compound	case	method	remark	⁶⁷Zn quadrupolar coupling constant C_Q [MHz]
amorphous InGaZnO4 (a-InGaZnO4)	Zn atom (bonded to 5 O; 3.94 Å from the defect) at an O vacancy (charge 0; the missing O was bonded to 2 In and 1 Zn; nearest metals In at 1.8 Å, In at 1.8 Å, Zn at 2.9 Å, Zn at 3.4 Å and Ga at 3.6 Å)	LAK on r²SCAN geometries	such values missed their lab check; a learned potential made the glass	-18.7